DFT results

compound  case  method  remark  result
decomposition of chemisorbed or physisorbed RuHCl(CO)<sub>3</sub> to surface-bound RuCl(CO)<sub>3</sub> and H on Al/Ru-terminated RuAl(110)  -  rev-vdW-DF2  this method puts whole depositions too far uphill  reaction energy with each species adsorbed separately -0.55 eV
surface step Si(CH<sub>3</sub>)<sub>3</sub>(N(C(CH<sub>3</sub>)(NCH<sub>3</sub>))(CH<sub>3</sub>))* → Si(CH<sub>3</sub>)<sub>3</sub>* + Me-amd* on Ni(111)  Me-amd: N,N'-dimethylacetamidinate  RPBE//rev-vdW-DF2  not checked against measurements  reaction energy with each species adsorbed separately -0.97 eV
amorphous Zn2SiO4  reaction Si-O + H2 → Si-H + H-O of one molecule with one Si-O bond, at one 1.62 Å bond picked for a low transition state, with the attacked Si bonded to 4 O, and the leaving O to 1 Si and 2 Zn at angles of 120° and 141° to the bond  r2SCAN on r2SCAN+rVV10 geometries  the same calculation in r2SCAN+rVV10 missed its lab check on reaction energies; a learned potential made the glass; other bonds change too; the search is unsure in glasses with a metal; reducing the cations instead may be far more favourable; the attacked bond doesn't fully break  energy of reaction from the separated gas molecule and glass, negative when energetically favored 1.04 eV
the reaction CH3OH* → CH3O* + H* on Rh(111) precovered with 2.5 Me-amd per nm²  1.57 nm² cell, Me-amd: N,N'-dimethylacetamidinate  rev-vdW-DF2  not checked against measurements  reaction energy with each species adsorbed separately -0.01 eV
otherwise H-covered Ge(001)-2×1  reaction H* + Br* → HBr(g) (recombinative desorption) at the two atoms of one dimer (Ge-H and Sn-Br), 2.56 nm² cell  rev-vdW-DF2//r2SCAN+rVV10  not checked against measurements  energy of reaction to the separated products 1.74 eV; reaction energy with products still adsorbed 1.50 eV; energy cost of desorbing the gaseous product from the surface 0.24 eV
the reaction Al(CH3)* → Al* + CH3* on Al/Rh-terminated RhAl(110) precovered with 5.9 Al(CH3) per nm²  1.01 nm² cell  rev-vdW-DF2  this method puts whole depositions too far uphill; the layer rearranges into a higher form than its reference, and a lower one may exist  reaction energy with each species adsorbed separately 1.69 eV
Ta(110) with 0.8 F per nm² on its terrace  etch step *TaF + *F → TaF2(g) (the Ta is an adatom, and takes F from the terrace), 1.23 nm² cell  r2SCAN+rVV10  not checked against measurements  ΔE<sub>rxn</sub> (to adsorbed products) -0.34 eV
amorphous ZnSnO3  reaction Zn-O + H2O → Zn-OH + H-O of one molecule with one Zn-O bond, at one 2 Å bond picked for a low transition state, with the attacked Zn bonded to 4 O, and the leaving O to 2 Zn and 1 Sn at angles of 97° and 125° to the bond  PBE0-D3(BJ) on r2SCAN+rVV10 geometries  the same calculation in r2SCAN+rVV10 missed its lab check on reaction energies; a learned potential made the glass; other bonds change too; the search is unsure in glasses with a metal; includes a lasting rearrangement of the glass  energy of reaction from the separated gas molecule and glass, negative when energetically favored 0.14 eV
reaction HCOOH* → HCO* + OH* on Ru(0001) precovered with 1.3 dmbd per nm²  1.59 nm² cell, dmbd: 2,3-dimethylbutadiene  optB88-vdW//rev-vdW-DF2  not checked against measurements; an adsorbed state may be short-lived  reaction energy with each species adsorbed separately -0.48 eV
the reaction COH* → OH* + C* on Al-terminated D023-ZrAl3(110)  -  r2SCAN+rVV10//rev-vdW-DF2  not checked against measurements  reaction energy with each species adsorbed separately -2.21 eV
splitting of chemisorbed AlH<sub>3</sub>Cl into adsorbed AlH<sub>3</sub> and a chlorine adatom on Al-terminated Ni<sub>2</sub>Al<sub>3</sub>(10-11)  -  RPBE//rev-vdW-DF2  this method puts whole depositions too far uphill  reaction energy with each species adsorbed separately -0.10 eV
clean InN(11-20)  reaction In(CH3)3(g) → In(CH3)2* + CH3* (dissociative adsorption; In(CH3)2 goes to the N atom and CH3 to the In atom) at two bonded surface atoms (bare In and bare N), 1.40 nm² cell  r2SCAN+rVV10  not checked against measurements  E<sub>rxn</sub> (product vs. separated reactants) -2.19 eV
HCOOH* → COOH* + H* on Ir(211) at a MeCp precoverage of 1.6 nm⁻²  supercell area of 1.82 nm²  RPBE//rev-vdW-DF2  not checked against measurements  reaction energy with each species adsorbed separately -1.04 eV
the reaction SiBr2CH3* → SiBrCH3* + Br* on Mo(110)  -  r2SCAN+rVV10//rev-vdW-DF2  not checked against measurements  reaction energy with each species adsorbed separately -2.30 eV
CHCHNH* → CHCHN* + H* on the Ni/Si-terminated NiSi(010) surface (lattice parameters b < a < c)  -  RPBE//rev-vdW-DF2  not checked against measurements  reaction energy with each species adsorbed separately 0.35 eV
Al(C<sub>2</sub>H<sub>5</sub>)<sub>2</sub>(acac)* → Al(C<sub>2</sub>H<sub>5</sub>)<sub>2</sub>* + acac* over the Al-terminated NiAl(100) slab  acac: acetylacetonate  optB88-vdW//rev-vdW-DF2  this method puts whole depositions too far uphill  reaction energy with each species adsorbed separately 0.16 eV
otherwise bare Si(001)-(2×1)  reaction CH3* + H* → CH4(g) (recombinative desorption) at facing atoms of two dimer rows (Ge-CH3 and Ge-H), 2.36 nm² supercell  RPBE//r2SCAN+rVV10  not checked against measurements; a bare dimer is flat rather than buckled in some state; a state with two lone dangling bonds may have a lower, spin-polarized form  energy of reaction to the separated products -0.05 eV
LiF(100) facet  ligand transfer F* + SiBr(CH3)3 → Br* + SiF(CH3)3, which hands Br to a top Li atom (originally bonded to 5 F), 1.18 nm² supercell  RPBE//r2SCAN+rVV10  not checked against measurements; the product has a lower form  reaction energy at infinite separation of both reactants and products 1.06 eV; desorption energy of the gaseous reaction product 0.04 eV
Al(CH<sub>3</sub>)<sub>3</sub>* → Al(CH<sub>3</sub>)<sub>2</sub>* + CH<sub>3</sub>* step on a mixed Al/Sc-terminated Al<sub>3</sub>Sc(111) slab carrying 3.0 co-adsorbed Cp per nm²  supercell area of 2.03 nm²  RPBE//rev-vdW-DF2  this method puts whole depositions too far uphill; the surface itself rearranges; may include a further rebuilding of the surface  reaction energy with each species adsorbed separately 0.29 eV
reaction Hf(N(CH3)2)2(NH2)(Cp)* → Hf(HN(CH3)2)(N(CH3)2)Cp(NH)* on Hf/N-terminated HfN(100)  -  RPBE//rev-vdW-DF2  this method puts whole depositions too far uphill  reaction energy with each species adsorbed separately 0.66 eV
α-cristobalite SiO<sub>2</sub>(101) surface with a single-silanol density of 4.9 nm⁻²  reaction O-TaCl4* + AlHMe2 → O-TaHCl3* + AlMe2Cl (ligand swap with a co-reactant; following O-H* + TaCl5 → O-TaCl4* + HCl; the grafted Ta is bonded to one O and one OH of the surface), 1.63 nm² supercell  rev-vdW-DF2//r2SCAN+rVV10  not checked against measurements  E<sub>rxn</sub> (separated products vs. separated reactants) -0.28 eV; energy of reaction from isolated reactants to isolated products, at the best site identified -0.40 eV; reaction energy ΔE, separated reactants → adsorbed products (before desorption) -1.45 eV; energy cost of desorbing the gaseous product from the surface 1.17 eV
the reaction SiH3Cl* → SiH3* + Cl* on Si-terminated C54-TiSi2(111) precovered with 5.9 I per nm²  1.36 nm² cell  r2SCAN+rVV10//rev-vdW-DF2  not checked against measurements; the surface itself rearranges; the layer has a lower arrangement that the search missed  reaction energy with each species adsorbed separately -0.24 eV
reaction AlH3(N(CH3)3)* → AlH3* + N(CH3)3* on Al/Cu-terminated θ-CuAl2(101)  -  RPBE//rev-vdW-DF2  this method puts whole depositions too far uphill; a bond is so stretched that an adsorbate may be little more than its pieces  reaction energy with each species adsorbed separately -0.02 eV
SiH<sub>2</sub>I<sub>2</sub>* dissociation to SiH<sub>2</sub>I* + I* on the (112) face of Si-terminated tetragonal MoSi<sub>2</sub> carrying 4.0 N(CH<sub>3</sub>)<sub>2</sub> per nm²  supercell area of 1.24 nm²  optB88-vdW//rev-vdW-DF2  not checked against measurements  reaction energy with each species adsorbed separately -0.77 eV